DFT results

| Compound | System | Theory | Remark | Result |
|---|---|---|---|---|
| amorphous Ga-Zn-O with Ga:Zn = 1:5 | Zn atom (bonded to 4 O; 3.30 Å from the defect) at interstitial H (charge -1; as a hydroxyl; nearest metals Zn at 2.4 Å, Zn at 2.4 Å, Zn at 2.6 Å, Zn at 2.6 Å and Zn at 3.3 Å) | LAK on r2SCAN geometries | such values missed their lab check; a learned potential made the glass; it may ionize in a larger cell; metals trap two of the electrons, and in HSE06 such forms are almost never as stable as charge +1; includes a lasting rearrangement of the glass | quadrupole coupling C_Q of ⁶⁷Zn 24.9 MHz |
| amorphous In-Zn-O with In:Zn = 1:5 | Zn atom (bonded to 4 O; 3.55 Å from the defect) at interstitial H (charge +1; as a hydroxyl; nearest metals Zn at 2.4 Å, Zn at 2.4 Å, Zn at 2.4 Å, Zn at 2.5 Å and Zn at 2.5 Å) | HSE06 on r2SCAN geometries | such values missed their lab check; a learned potential made the glass; the sign means little, as η is near 1 | quadrupole coupling C_Q of ⁶⁷Zn -15.3 MHz |
| a-InGaZnO (In:Ga:Zn = 2:1:2) | Zn atom (bonded to 4 O; 3.14 Å from the defect) at an O vacancy holding one H (charge +1; as H on metal; the missing O was bonded to 2 In, 1 Ga and 1 Zn; nearest metals Zn at 1.9 Å, In at 2.2 Å, Ga at 2.4 Å, In at 2.6 Å and Zn at 3.1 Å) | DFT-r2SCAN | such values missed their lab check; a learned potential made the glass | quadrupole coupling C_Q of ⁶⁷Zn 18.5 MHz; field-gradient asymmetry η 0.88 |
| amorphous InGaZnO4 generated with a cooling rate of 270 K/ps | Zn atom (bonded to 4 O at 1.89 to 1.99 Å), defect-free, quenched sample 2 | r2SCAN with semicore states | such values missed their lab check; a learned potential made the glass | quadrupole coupling C_Q of ⁶⁷Zn 21.8 MHz |
| amorphous Ga-Zn-O with Ga:Zn = 1:2 | Zn atom (bonded to 4 O at 1.96 to 2.12 Å), defect-free, quenched sample 1 | HSE06 on r2SCAN geometries | such values missed their lab check; a learned potential made the glass | quadrupole coupling C_Q of ⁶⁷Zn 5.2 MHz |
| amorphous In-Ga-Zn oxide (In:Ga:Zn = 2:3:1) | Zn atom (bonded to 4 O; 3.42 Å from the defect) at an O vacancy (charge 0; the missing O was bonded to 1 In, 1 Ga and 1 Zn; nearest metals Ga at 1.4 Å, Zn at 2.0 Å, In at 2.0 Å, In at 3.3 Å and Zn at 3.4 Å) | DFT-r2SCAN | such values missed their lab check; a learned potential made the glass | quadrupole coupling C_Q of ⁶⁷Zn 25.9 MHz; field-gradient asymmetry η 0.12 |
| amorphous In-Zn-O with In:Zn = 1:1 | Zn atom (bonded to 4 O at 1.92 to 2.09 Å), defect-free, quenched sample 4 | HSE06 on r2SCAN geometries | such values missed their lab check; a learned potential made the glass | quadrupole coupling C_Q of ⁶⁷Zn -24.4 MHz |
| amorphous In-Zn-O with In:Zn = 1:3 | Zn atom (bonded to 5 O; to 4 O without the defect; 2.09 Å from the defect) at an O vacancy (charge +2; the missing O was bonded to 1 In and 3 Zn; nearest metals Zn at 2.1 Å, In at 2.2 Å, Zn at 2.3 Å, Zn at 2.4 Å and In at 3.4 Å) | DFT-r2SCAN | such values missed their lab check; a learned potential made the glass; includes a lasting rearrangement of the glass | quadrupole coupling C_Q of ⁶⁷Zn -23.0 MHz; field-gradient asymmetry η 0.61 |
| a-InGaZnO (In:Ga:Zn = 5:1:6) | Zn atom (bonded to 4 O; to 5 O without the defect; 2.03 Å from the defect) at an O vacancy (charge +2; the missing O was bonded to 1 In, 1 Ga and 2 Zn; nearest metals Zn at 2.0 Å, Ga at 2.1 Å, In at 2.3 Å, Zn at 2.8 Å and Zn at 3.0 Å) | HSE06 on r2SCAN geometries | such values missed their lab check; a learned potential made the glass | quadrupole coupling C_Q of ⁶⁷Zn 18.3 MHz |
| amorphous In-Ga-Zn oxide (In:Ga:Zn = 1:2:1) | Zn atom (bonded to 5 O; 2.41 Å from the defect) at interstitial H (charge -1; as a hydroxyl; nearest metals Zn at 2.3 Å, Zn at 2.4 Å, Ga at 2.5 Å, In at 2.7 Å and In at 3.0 Å) | HSE06 on r2SCAN geometries | such values missed their lab check; a learned potential made the glass; metals trap two of the electrons, and in HSE06 such forms are almost never as stable as charge +1 | quadrupole coupling C_Q of ⁶⁷Zn 17.3 MHz |
| a-InGaZnO (In:Ga:Zn = 10:1:1) | Zn atom (bonded to 4 O; 2.20 Å from the defect) at an O vacancy holding two H (charge +2; as one H on metal and a hydroxyl; the missing O was bonded to 2 In, 1 Ga and 1 Zn; nearest metals In at 2.1 Å, Zn at 2.2 Å, In at 2.2 Å, Ga at 2.4 Å and Ga at 3.7 Å) | HSE06 on r2SCAN geometries | such values missed their lab check; a learned potential made the glass | quadrupole coupling C_Q of ⁶⁷Zn 32.4 MHz |
| a-InGaZnO (In:Ga:Zn = 3:1:1) | Zn atom (bonded to 4 O; 2.45 Å from the defect) at interstitial H (charge +1; as a hydroxyl; nearest metals Zn at 2.4 Å, In at 2.6 Å, Ga at 2.7 Å, In at 3.1 Å and In at 3.1 Å) | DFT-r2SCAN | such values missed their lab check; a learned potential made the glass | quadrupole coupling C_Q of ⁶⁷Zn -27.4 MHz; field-gradient asymmetry η 0.74 |
| amorphous In-Ga-Zn oxide (In:Ga:Zn = 5:1:3) | Zn atom (bonded to 5 O; 3.49 Å from the defect) at interstitial H (charge +1; as a hydroxyl; nearest metals Zn at 2.3 Å, In at 2.6 Å, In at 2.7 Å, In at 2.8 Å and In at 2.9 Å) | LAK on r2SCAN geometries | such values missed their lab check; a learned potential made the glass | quadrupole coupling C_Q of ⁶⁷Zn -10.8 MHz |
| amorphous In-Ga-Zn oxide (In:Ga:Zn = 4:2:3) | Zn atom (bonded to 5 O; 3.41 Å from the defect) at an O vacancy (charge 0; the missing O was bonded to 2 In and 1 Ga; nearest metals Ga at 1.4 Å, In at 1.8 Å, In at 2.3 Å, Zn at 2.7 Å and Zn at 3.4 Å) | HSE06 on r2SCAN geometries | such values missed their lab check; a learned potential made the glass | quadrupole coupling C_Q of ⁶⁷Zn 19.0 MHz |
| amorphous In-Ga-Zn oxide (In:Ga:Zn = 1:1:4) | Zn atom (bonded to 4 O; 3.21 Å from the defect) at an O vacancy holding two H (charge +2; as one H on metal and a hydroxyl; the missing O was bonded to 1 In and 3 Zn; nearest metals Zn at 1.9 Å, Zn at 2.0 Å, Zn at 2.4 Å, In at 2.6 Å and Ga at 3.1 Å) | DFT-r2SCAN | such values missed their lab check; a learned potential made the glass; the sign means little, as η is near 1 | quadrupole coupling C_Q of ⁶⁷Zn -21.5 MHz; field-gradient asymmetry η 0.96 |
| a-InGaZnO (In:Ga:Zn = 1:1:2) | Zn atom (bonded to 4 O at 1.94 to 2.05 Å), defect-free, quenched sample 4 | HSE06 on r2SCAN geometries | such values missed their lab check; a learned potential made the glass | quadrupole coupling C_Q of ⁶⁷Zn 18.9 MHz |
| a-InGaZnO (In:Ga:Zn = 3:1:2) | Zn atom (bonded to 4 O at 1.90 to 2.02 Å), defect-free, quenched sample 2 | r2SCAN with semicore states | such values missed their lab check; a learned potential made the glass; the sign means little, as η is near 1 | quadrupole coupling C_Q of ⁶⁷Zn 15.5 MHz |
| a-InGaZnO (In:Ga:Zn = 1:3:6) | Zn atom (bonded to 4 O; 2.94 Å from the defect) at an O vacancy (charge +2; the missing O was bonded to 1 In and 2 Zn; nearest metals In at 2.3 Å, Zn at 2.6 Å, Zn at 2.9 Å, Zn at 2.9 Å and Zn at 3.1 Å) | DFT-r2SCAN | such values missed their lab check; a learned potential made the glass | quadrupole coupling C_Q of ⁶⁷Zn -15.5 MHz; field-gradient asymmetry η 0.54 |
| amorphous In-Ga-Zn oxide (In:Ga:Zn = 1:3:2) | Zn atom (bonded to 5 O; 3.44 Å from the defect) at an O vacancy holding one H (charge -1; as H on metal; the missing O was bonded to 3 Ga; nearest metals Ga at 1.6 Å, Ga at 1.8 Å, Ga at 2.1 Å, Ga at 3.4 Å and Ga at 3.6 Å) | LAK on r2SCAN geometries | such values missed their lab check; a learned potential made the glass; metals trap two of the electrons, and in HSE06 such forms are almost never as stable as charge +1 | quadrupole coupling C_Q of ⁶⁷Zn -19.0 MHz |
| amorphous Ga-Zn oxide (Ga:Zn = 2:1) | Zn atom (neighbours O at 1.93, 1.94, 1.98 and 2.06 Å; nearest metal Ga at 3.06 Å; 2.32 Å from the defect) at interstitial H (charge +1; as a hydroxyl; nearest metals Zn at 2.3 Å, Ga at 2.4 Å, Zn at 2.6 Å, Zn at 2.8 Å and Ga at 3.1 Å) | LAK on r2SCAN geometries | such values missed their lab check; a learned potential made the glass | quadrupole coupling C_Q of ⁶⁷Zn -21.5 MHz; field-gradient asymmetry η 0.87 |
| amorphous In-Zn-O with In:Zn = 1:2 | Zn atom (bonded to 4 O; 3.54 Å from the defect) at interstitial H (charge -1; as H on metal; nearest metals Zn at 1.6 Å, Zn at 1.8 Å, Zn at 2.3 Å, Zn at 3.1 Å and In at 3.3 Å) | HSE06 on r2SCAN geometries | such values missed their lab check; a learned potential made the glass; usually not the lowest form at this charge; includes a lasting rearrangement of the glass | quadrupole coupling C_Q of ⁶⁷Zn 25.1 MHz |
| a-InGaZnO (In:Ga:Zn = 2:1:1) | Zn atom (bonded to 5 O; 3.95 Å from the defect) at interstitial H (charge -1; as H on metal; nearest metals Ga at 1.7 Å, Ga at 1.7 Å, Ga at 2.8 Å, Ga at 3.1 Å and Zn at 3.3 Å) | DFT-r2SCAN | such values missed their lab check; a learned potential made the glass; usually not the lowest form at this charge | quadrupole coupling C_Q of ⁶⁷Zn 20.8 MHz; field-gradient asymmetry η 0.56 |